Computed values

With DFT (PBEsol), we obtain for the HfPTe(010) surface (Immm, no. 71) (t_film = 11.1 Å) a density of states N(E) averaged over approximately E_F ± 0.2 eV of 0.087 states/eV per atom.
Calculations on the (100) surface of Ni3Si (I4/mmm) (3.5 Å film) with hybrid DFT (HSE06) yield a theoretical energy band gap of 0.00 eV. In the lab, bulk Ni3Si (Pm-3m) shows a band gap of 0 eV (metallic, no gap).